Computed values

crystal  space group  case  theory  calculated largest Eg near the Fermi energy [eV]  calculated E_gap (HOMO-LUMO) [eV]
Ga3Al2B3P8  P222  neutral Al-on-B antisite (site 1 of 3), 32-atom cell  r²SCAN+SOC  1.247  1.247